* gas-phase reaction AlEtCl2 → AlEtCl + Cl: a collision-limit estimate on CCSD(T)//PBE0-D3(BJ) (remark: not checked against measurements) log10 of an upper bound on the high-pressure rate constant in s⁻¹ at 200 °C -37.0, log10 of an upper bound on the high-pressure rate constant in s⁻¹ at 300 °C -27.5, log10 of an upper bound on the high-pressure rate constant in s⁻¹ at 400 °C -20.9
* initially clean m-HfO₂(-111) after O → 2 Br exchange at 5.3 O sites per nm², lateral cell area of 1.31 nm²: r2SCAN+rVV10 (remark: a rebuilt layer, which a real surface needn't reach) Q_Bader (mean, before modification) of surface Hf that ends up bonded to 1 added Br 2.70 e, mean Bader charge of surface Hf bonded to 1 added Br, after modification 2.67 e, dbb(Hf–O), mean over intact back bonds, before modification, surface Hf bonded to 1 added Br 2.118 Å, mean d(Hf–O) of intact back bonds, post-modification, surface Hf with 1 added Br 2.111 Å
* trisilicon tetranitride (P6₃/m), β-Si₃N₄-type lattice, compressed along [2-1-10], other strains unconstrained: r²SCAN (remark: the structure may change to another form before the highest stress) stored elastic energy at 25.5% strain in compression 591.2 meV per atom
* perovskite SrTiO3 with 1 Ba for Sr in 4 formula units, (111) film at 0% biaxial strain, space group Pm, pseudocubic axes a ≤ b ≤ c: PBEsol (remark: not checked against measurements; for one orientation of the dopants) lattice parameter along the a axis 3.912 Å, unit-cell edge length b 3.921 Å, lattice parameter c 3.921 Å, cell volume per formula unit 60.13 Å3, average cation–anion–cation bond angle between linked octahedra 174.7 deg, max. cell-angle deviation from 90° 0.1 deg
* Al at the coincidence interface of Rh(111) with bcc Ta(110), one solute atom per 0.75 nm², matched at 6:5 surface cells, rotated by 19.5°, Ta strained by -0.4% and -2.4%: PBEsol (remark: not checked against measurements; an idealized interface, with no sites tried inside the Ta) min E_seg vs. substitutional solute in bulk Rh (E_seg < 0: segregation favored) -0.08 eV
* reaction Ir(EtCp)* → Ir* + (EtCp)* on Ir(211): harmonic transition-state theory on optB88-vdW//rev-vdW-DF2 (remark: the same calculation in rev-vdW-DF2 missed its lab check on barriers; the saddle has no imaginary mode on a rigid slab; the barrier may be too low, as DFT didn't follow the whole path; a much lower path may exist) lg(k_fwd/s⁻¹) at 200 °C -1.0, lg(k_fwd/s⁻¹) at 300 °C 1.6, lg(k_fwd/s⁻¹) at 400 °C 3.4, base-10 logarithm of the per-site reverse rate constant in s⁻¹ at 300 °C and unit coverages 1.9
* elemental ruthenium (P6₃/mmc), Mn on Ru's site at the I2 stacking fault on (0001): RPBE on r2SCAN geometries (remark: not checked against measurements) segregation energy at the site closest to the fault plane (negative = bound) -0.144 eV
* free pair of neutral boron and tantalum atoms, lowest-energy electronic solution found, vs. two non-interacting atoms: scalar-relativistic PBE0 (remark: not checked against measurements) pair interaction energy at an interatomic distance of 0.15 Å 10707.3 eV, pair interaction energy at an interatomic distance of 0.2 Å 5893.2 eV, pair interaction energy at an interatomic distance of 0.25 Å 3575.3 eV, pair interaction energy at an interatomic distance of 0.3 Å 2328.5 eV, pair interaction energy at an interatomic distance of 0.35 Å 1579.6 eV, pair interaction energy at an interatomic distance of 0.4 Å 1098.1 eV
* dititanium nitride (P4₂/mnm), interstitial Ni diffusion: PBEsol on r2SCAN geometries (remark: not checked against measurements) migration barrier Em (∥ [001]) 0.51 eV, barrier to long-range 3D migration 2.98 eV, dissolution energy of Ni at the rate-limiting saddle point (reference: bulk nickel) 2.95 eV
* bare copper(111), reaction [C4H9S]* + Ru(EtCp)2 → EtCp* + [C4H9S]Ru(EtCp) (Ru(EtCp)2 = bis(ethylcyclopentadienyl)ruthenium) at a full inhibitor layer of butanethiol (bound by BuSH → C4H9S* + ½ H2; 6.1 per nm²), less one molecule per cell,, lateral cell area: 1.48 nm²: r2SCAN+rVV10 (remark: an inhibitor lifts off the surface, over an unknown barrier; an unconfirmed saddle; includes a rearrangement of the surface) atoms-in-molecules (AIM) charge of the reacting Cu atom at the transition state 0.09 e, atoms-in-molecules (AIM) charge of the reacting S atom at the transition state -0.38 e, atoms-in-molecules (AIM) charge of the reacting Ru atom at the transition state 0.73 e
* gas-phase dissociation Ti(SiCl3)Cl3⁺ (rearranged) → TiCl3 + SiCl3⁺: ωB97M-V//ωB97X-D3(BJ) (remark: not checked against measurements) dissociation energy D_0 2.00 eV
* amorphous In-Ga-Zn oxide (In:Ga:Zn = 2:1:2), Zn atom (with a share of the trapped electrons; neighbours O at 1.97, 2.02 and 2.19 Å; nearest metal Ga at 2.55 Å; 1.58 Å from the defect) at an O vacancy (charge 0; the missing O was bonded to 1 In, 1 Ga and 1 Zn; nearest metals Ga at 1.5 Å, Zn at 1.6 Å, In at 2.2 Å, Zn at 3.3 Å and Zn at 3.4 Å): LAK ΔSCF on r2SCAN geometries (remark: not checked against measurements; a learned potential made the glass) Zn 2p BE shift vs. mean Zn BE of the defect-free film 0.24 eV
* gas-phase dissociative electron attachment e⁻ + GeMe3(SiH3) → GeMe2(SiH3)⁻ + CH3: B2GP-PLYP-D3(BJ)//ωB97X-D3(BJ) (remark: not checked against measurements) reaction threshold energy from thermochemistry at 0 K 1.69 eV
* baddeleyite (zirconium(IV) oxide), vacancy on O's site, threefold-coordinated O site, +2 charge state: r²SCAN (remark: a lower structure may have been missed; this charge state may not be the stable one) distance from the vacancy to the nearest O atom 2.19 Å, distance from the vacancy site to its 2 nearest Zr neighbors 2.29 Å, distance from the vacancy to the 3rd nearest Zr atom 2.33 Å, d(vacancy–O) for the 2nd nearest O 2.43 Å, distance from the vacancy to the 3rd nearest O atom 2.53 Å
* bare molybdenum(110), reaction SiMe3(NMe2) → SiC4H12N* + CH3* (SiMe3(NMe2) = (dimethylamino)trimethylsilane), 1.12 nm² surface unit cell, gas-phase pressure of 10 Pa: transition-state theory on rev-vdW-DF2//r2SCAN+rVV10 (remark: this method missed its lab check on sticking probabilities; with estimated vibrations) log10(k/s⁻¹) from the adsorbed state at 250 °C 6.6
* homonuclear pair of neutral mercury atoms in isolation, lowest-energy electronic solution found, vs. two non-interacting atoms: scalar-relativistic ωB97M-V (remark: not checked against measurements) pair interaction energy at an interatomic distance of 1.6 Å 33.87 eV, pair interaction energy at an interatomic distance of 1.8 Å 14.87 eV, pair interaction energy at an interatomic distance of 2 Å 6.521 eV, pair interaction energy at an interatomic distance of 2.2 Å 2.852 eV, pair interaction energy at an interatomic distance of 2.4 Å 1.236 eV, pair interaction energy at an interatomic distance of 2.6 Å 0.517 eV
* InGaZnO₄ in the amorphous state, O atom (bonded to 2 In, 1 Ga and 1 Zn; 3.63 Å from the defect) at an O vacancy (charge +2; the missing O was bonded to 3 In and 1 Zn; nearest metals In at 2.1 Å, Zn at 2.2 Å, In at 2.4 Å, In at 2.9 Å and Ga at 3.0 Å): r²SCAN (remark: such values missed their lab check; a learned potential made the glass) C_Q(¹⁷O) 1.88 MHz, asymmetry ηQ of the quadrupole coupling tensor 0.66
* an isolated pair of neutral Cr and Au atoms, lowest electronic state found, relative to the separate atoms: scalar-relativistic Hartree-Fock (remark: not checked against measurements) pair interaction energy at an interatomic distance of 1.3 Å 46.73 eV, pair interaction energy at an interatomic distance of 1.4 Å 31.49 eV, pair interaction energy at an interatomic distance of 1.5 Å 21.03 eV, pair interaction energy at an interatomic distance of 1.6 Å 14.00 eV, pair interaction energy at an interatomic distance of 1.8 Å 5.955 eV, pair interaction energy at an interatomic distance of 2 Å 2.181 eV
* alpha-quartz SiO2 (P3221), C on Si's site next to interstitial Cu, charge 0, spin 1/2, about C2 symmetry, nucleus: O with 1 Si at 1.58 Å and 1 Cu at 1.78 Å, 1.78 Å from the atom with the most spin, mean of 2 alike: HSE06 isotropic ¹⁷O hyperfine constant A_iso -31.6 MHz, anisotropic ¹⁷O hyperfine coupling constant b (A∥ = a + 2b) -13.0 MHz, electric quadrupole interaction constant eQV_zz/h of O-17 -3.71 MHz, asymmetry of the EFG tensor 0.61, Voronoi spin population of the atom 0.071 electrons, s-projected spin magnetization within the atom's PAW sphere 0.004 electrons
* the reaction PH* → H* + P* on Mo/N-terminated β-Mo2N(001): rev-vdW-DF2 (remark: not checked against measurements; the program warned about an electronic state) ΔE_rxn (species adsorbed separately) -0.55 eV
* transition state of the gas-phase ligand exchange Ir(acac)(CO)2 + AlCl3 → IrCl(CO)2 + Al(acac)Cl2, singlet path, step 2 of 2; acac: acetylacetonate: ωB97X-D3(BJ) imaginary frequency magnitude 28 cm-1, Σq_Hirshfeld (atoms of reactant 1) 0.26 e
* free pair of neutral krypton and antimony atoms, lowest state identified, atoms colliding head-on, vs. initial relative kinetic energy: scalar-relativistic CCSD(T) (remark: not checked against measurements) minimum approach distance at an energy of 1000 eV 0.686 Å, minimum approach distance at an energy of 3000 eV 0.4812 Å
* aqueous Ge–Si oxidation reaction between H₂O₂ and the GeHF₂–SiH₃ molecular cluster model of SiGe, 1 M etchant, 3 extra explicit solvent waters, competing path to the lowest found, oxidation in multiple steps: r2SCAN-D4/SMD//B3LYP-D4 (remark: this method missed its lab check; rough, as a constrained structure stands in for a saddle; ωB97M-V's barriers for Ge and SiGe are far above those from measured etch rates) Δ‡G at 25 °C (greatest increase from the reactants or any preceding local minimum) 60.3 kJ/mol
* Al (Fm-3m), Cu-H pair (Cu on Al's site and interstitial H), 108-site supercell: r²SCAN Cu–H interatomic distance (most energetically favourable geometry identified) 1.80 Å